Calculated properties

We ran a collision-limit estimate on CCSD(T)//PBE0-D3(BJ) on the gas-phase reaction SiF4(py) → SiF4 + pyridine (py: pyridine) (remark: not checked against measurements; at the collision or kT/h limit) and found that its maximum possible log10 k∞ at 200 °C, k∞ in s⁻¹ is 13.0.
When the gas-phase reaction BiCl2(NHMe) → BiCl2 + NHMe is calculated with a collision-limit estimate on ωB97M-V//PBE0-D3(BJ) (remark: not checked against measurements), the maximum possible log10 k∞ at 200 °C, k∞ in s⁻¹ is -3.8, the maximum possible log10 k∞ at 300 °C, k∞ in s⁻¹ is 0.2 and the maximum possible log10 k∞ at 400 °C, k∞ in s⁻¹ is 2.9.
When the gas-phase reaction Co(dmamp)3 → Co(dmamp)2 + dmamp (dmamp: 1-dimethylamino-2-methyl-2-propoxo) is calculated with a collision-limit estimate on ωB97M-V//PBE0-D3(BJ) (remark: not checked against measurements; a ground state's spin is unsure), the maximum possible log10 k∞ at 200 °C, k∞ in s⁻¹ is 3.9, the maximum possible log10 k∞ at 300 °C, k∞ in s⁻¹ is 6.7 and the maximum possible log10 k∞ at 400 °C, k∞ in s⁻¹ is 8.7.
We ran a collision-limit estimate on r2SCAN-D4//PBE0-D3(BJ) on the gas-phase reaction GaMe2(nBu) → GaMe2 + nBu (remark: not checked against measurements) and found that its maximum possible log10 k∞ at 200 °C, k∞ in s⁻¹ is -10.3, its maximum possible log10 k∞ at 300 °C, k∞ in s⁻¹ is -5.0 and its maximum possible log10 k∞ at 400 °C, k∞ in s⁻¹ is -1.2.
We ran a collision-limit estimate on ωB97M-V//PBE0-D3(BJ) on the gas-phase reaction YCp3(thf) → YCp3 + THF (thf: tetrahydrofuran) (remark: not checked against measurements) and found that its maximum possible log10 k∞ at 200 °C, k∞ in s⁻¹ is 11.0, its maximum possible log10 k∞ at 300 °C, k∞ in s⁻¹ is 12.2 and its maximum possible log10 k∞ at 400 °C, k∞ in s⁻¹ is 13.1.
When the gas-phase reaction Ti(vinyl)Cl3 → TiCl3 + vinyl is calculated with a collision-limit estimate on CCSD(T)//PBE0-D3(BJ) (remark: not checked against measurements), the maximum possible log10 k∞ at 200 °C, k∞ in s⁻¹ is -9.8, the maximum possible log10 k∞ at 300 °C, k∞ in s⁻¹ is -4.9 and the maximum possible log10 k∞ at 400 °C, k∞ in s⁻¹ is -1.4.
When the gas-phase reaction Zr(SiH3)Cl3 → ZrCl3 + SiH3 is calculated with a collision-limit estimate on r2SCAN-D4//PBE0-D3(BJ) (remark: not checked against measurements), the maximum possible log10 k∞ at 200 °C, k∞ in s⁻¹ is -6.0, the maximum possible log10 k∞ at 300 °C, k∞ in s⁻¹ is -1.9 and the maximum possible log10 k∞ at 400 °C, k∞ in s⁻¹ is 1.1.
When the gas-phase reaction MgCpI → MgCp + I is calculated with a collision-limit estimate on ωB97M-V//PBE0-D3(BJ) (remark: not checked against measurements), the maximum possible log10 k∞ at 200 °C, k∞ in s⁻¹ is -21.5, the maximum possible log10 k∞ at 300 °C, k∞ in s⁻¹ is -14.9 and the maximum possible log10 k∞ at 400 °C, k∞ in s⁻¹ is -10.2.